Simulation summary

Within PBE0-D3(BJ)//ωB97X-D3(BJ), the gas-phase dissociation MnCp(C2H4)(CO)2 → Mn(C2H4)(CO)2 + Cp (remark: not checked against measurements; the double hybrid and the other functionals disagree) is found to have a bond dissociation energy at 0 K of 3.36 eV. The reaction N-WF3(NH2)2* + NH3 → N-WF2(NH2)3* + HF (co-reactant's ligand exchange; following N-H* + WF6 → N-WF5* + HF and then N-WF5* + NH3 → N-WF4(NH2)* + HF and then N-WF4(NH2)* + NH3 → N-WF3(NH2)2* + HF; the grafted W is bonded to one N of the surface; one surface proton has also moved) on β-Si3N4(0001) with 6.0 NH2 and 6.0 NH per nm² (1.50 nm² cell) was studied in r2SCAN+rVV10, where its change in the cell's outward dipole (after the step, with any gaseous product gone, from the surface before the step) equals -0.09 e Å. The band of the Mo-O stretch of O bonded to Ir and Mo (one mode per cell) at the reacting site after the step MoOCl4 → MoOCl3* + Cl* on bare Ir(111) (1.0 nm² cell) was studied in GGA-PBEsol (remark: the product may have lower forms), where its mean length of the stretching bonds equals 1.772 Å. The band of the O-H stretch of hydrogen-bonded OH bonded to Si (the lower in wavenumber of 2 such; one mode per cell) at the reacting site after the step Hf-O-H* + InMe3 → Hf-O-InMe2* + CH4 (earlier: HfCl4 binds at O-H and loses Cl as HCl, then H2O replaces the grafted group's Cl with OH, releasing HCl (three times)) on α-cristobalite SiO2(101) with a single-silanol density of 4.9 nm⁻² (cell covering 1.6 square nanometres) was studied in GGA-PBEsol (remark: such values missed their lab check in r2SCAN+rVV10; noisy force constants; the product may have lower forms), where its harmonic wavenumber equals 2760 cm-1.